B4 Hf1 W3 (Pmm2) | LAK | density of states within about 0.2 eV of the Fermi level 0.303 states/eV per atom
In1 Sn1 Ti1 (Cmcm) | DFT-PBEsol | bulk modulus 92 GPa